HSE06-D3(BJ)//r²SCAN+rVV10 run on amorphous HfO2 surface with an OH density of 6.7 nm⁻², reaction MoCl5 → MoCl4* + Cl* at a full inhibitor layer of bis(dimethylamino)dimethylsilane (bound by SiMe2(NMe2)2 + H* → SiC4H12N* + C2H7N; 1.7 per nm²), supercell area of 1.19 nm² (remark: not checked against measurements; a higher saddle may lie on the way; an unconfirmed saddle; one patch of a glass that a learned potential made) finished: ΔE‡ relative to the separated reactants = -0.57 eV, shift of the transition-state energy by the inhibitor, inhibited less uninhibited surface, each at its best site = 2.33 eV
transition-state theory on optB88-vdW//r²SCAN+rVV10 run on clean (110) surface of tungsten, MoCl5 adsorbed on a full inhibitor layer of benzotriazole (bound by benzotriazole → C6H5N3*; 2.0 per nm²), supercell area of 1.48 nm² (remark: not checked against measurements; with estimated vibrations) finished: Arrhenius activation energy of molecular desorption at 400 °C = 1.88 eV, log10 of the molecular desorption rate constant in s⁻¹ at 250 °C = 0.5, log10 of the molecular desorption rate constant in s⁻¹ at 400 °C = 4.6, log10 of the molecular desorption rate constant in s⁻¹ at 550 °C = 7.1
r²SCAN on HSE06 geometries run on BN (space group F-43m), interstitial N, charge 0, spin 1/2, about D2 symmetry finished: summed spin population Σρ(B) = 0.10 electrons, summed spin population Σρ(N) = 0.90 electrons
HSE06 + Boltzmann transport with a constant mean free path run on Chevrel-phase YMo6S8, structure optimized with r2SCAN (remark: not checked against measurements) finished: transverse orbital magnetoresistance Δρ/ρ at Bλ = 100 T nm (averaged over three axes) = 1.2 %, transverse orbital magnetoresistance Δρ/ρ at Bλ = 1000 T nm (averaged over three axes) = 28 %, ordinary (orbital) longitudinal magnetoresistance averaged over three axes at a field–mean-free-path product of 100 T nm = 0.45 %, ordinary (orbital) longitudinal magnetoresistance averaged over three axes at a field–mean-free-path product of 1000 T nm = 15 %
PBEsol ΔSCF on r²SCAN+rVV10 geometries run on Mo(110)-(2×1) with 0.5 ML of O in threefold hollow sites, N atom (in C2H6N; bonded to 2 C, and to 2 Mo of the surface) of reacted Ta(NMe2)5 (split into C8H24N4Ta (on Mo and O) and C2H6N (on Mo)), at a coverage of 0.89/nm² (remark: not checked against measurements; other products may be lower) finished: N 1s core-level shift with respect to the mean of the nonequivalent N sites bound to 2 C and Ta in gaseous PDMAT after adding the adsorbate-free surface's work function = 0.71 eV
HSE06 on r²SCAN+rVV10 geometries run on monoclinic (P21/c) HfO2 with In on 3.12% of the cation sites and Nb on 3.12% of the cation sites, stress-free, one quasi-random Hf30InNbO64 cell (remark: not checked against measurements) finished: theoretical electronic band gap (counting any defect levels) = 4.54 eV
r²SCAN-D4//PBE0-D3(BJ) run on the gas-phase reaction iPr-dad → CH3CH(CH3)NCHCHNH + CH3CHCH2, iPr-dad: 1,4-diisopropyl-1,4-diazabutadiene (remark: not checked against measurements) finished: enthalpy of reaction at 298 K = 98.4 kJ/mol
DFT (r2SCAN) run on diamond cubic silicon, Tc interstitial defect, total magnetic moment 1 μB for q = 0 and 2 μB for q = -1 (remark: such energies were too low in their lab check) finished: vertical emission energy for radiative electron capture at charge state 0 = 0.11 eV, vertical photoionization energy for electron emission from charge state -1 = 0.14 eV, vertical optical emission energy, defect to valence band, charge -1 before capture = 0.63 eV, vertical photoionisation energy for hole release from charge state 0 = 0.66 eV
r²SCAN molecular dynamics run on initially bare Cu(111), after adding 9.1 Cl per nm², one impact of a neutral 25 eV Ar atom, incident along the normal, on a line that passes 0.30 Å from Cu 0.5 Å below the top and 1.30 Å from Cu 2.5 Å below the top, slab at 0 K, depths below the host's highest atom, negative above it (remark: one trajectory, not a mean) finished: instantaneous projectile kinetic energy (t = 40.9 fs) = 2.39 eV, instantaneous projectile kinetic energy (t = 58.3 fs) = 2.70 eV, instantaneous projectile kinetic energy (t = 76 fs) = 2.87 eV, instantaneous projectile kinetic energy (t = 92.5 fs) = 3.19 eV, instantaneous projectile kinetic energy (t = 108.9 fs) = 3.33 eV, instantaneous projectile kinetic energy (t = 125.1 fs) = 3.34 eV
transition-state theory on ωB97M-V//PBE0-D3(BJ) run on gas-phase reaction SiMe3(vinyl) → SiHMe3 + C2H2 (remark: not checked against measurements) finished: lg(k∞/s⁻¹) at T = 200 °C = -27.2, lg(k∞/s⁻¹) at T = 300 °C = -20.1, lg(k∞/s⁻¹) at T = 400 °C = -15.0
LAK ΔSCF on r²SCAN geometries run on a-InGaO (In:Ga = 1:2), O atom (of a hydroxyl; neighbours In at 2.13 Å (which has 6 O), In at 2.19 Å (5 O), In at 2.30 Å (6 O); H at 1.000 Å; 1.0 Å from the defect) at interstitial H (charge +1; as a hydroxyl; nearest metals Ga at 2.5 Å, In at 2.6 Å, In at 2.6 Å, In at 2.9 Å and In at 2.9 Å) (remark: a learned potential made the glass; includes a lasting rearrangement of the glass; without the cell's charged background, about 0.2 eV higher per unit of positive charge) finished: O 1s BE shift vs. mean O BE of the defect-free film = 1.22 eV
r²SCAN+rVV10//rev-vdW-DF2 run on SiCl/Mo5Si3(110) (Si-terminated) (remark: the same calculation in rev-vdW-DF2 missed its lab check) finished: formation energy taking SiH4(g), HCl(g) and H2(g) as reference states = -1.48 eV
scalar-relativistic CCSD(T) run on neutral V atom interacting with a second neutral V atom in vacuum, lowest state found, head-on (180° c.m. scattering), c.m. energies (remark: not checked against measurements) finished: distance of closest approach at 1000 eV = 0.500 Å, distance of closest approach at 3000 eV = 0.3346 Å
transition-state theory on r²SCAN+rVV10 run on amorphous SiO2 surface with an OH density of 4.1 nm⁻², methanethiol adsorbed, 1.45 nm² supercell, gas pressure 10 Pa (remark: not checked against measurements; one patch of a glass that a learned potential made; the slab has a lower form) finished: log10 of the equilibrium fractional coverage by the intact molecule at 250 °C, ignoring reactions = -5.7
PBE0-D3(BJ)//ωB97X-D3(BJ) run on gas-phase dissociative ionization e⁻ + Si(iPr)F3 → Si(iPr)F2⁺ + F + 2 e⁻ (remark: not checked against measurements) finished: thermodynamic threshold (T = 0 K) = 14.20 eV
DFT (r2SCAN) run on a-InGaO (In:Ga = 3:1), O atom (bonded to 2 In and 1 Ga; 3.20 Å from the defect) at an O vacancy (charge 0; the missing O was bonded to 1 In and 2 Ga; nearest metals Ga at 1.5 Å, In at 1.9 Å, Ga at 2.4 Å, Ga at 2.7 Å and Ga at 3.5 Å) (remark: not checked against measurements; a learned potential made the glass; with the core hole its sign may differ) finished: O 1s binding energy shift without final-state effects, relative to the O average in the defect-free film = -0.38 eV, initial-state O 1s core-level shift (CLS) from the same atom's binding energy in the pristine structure = -0.11 eV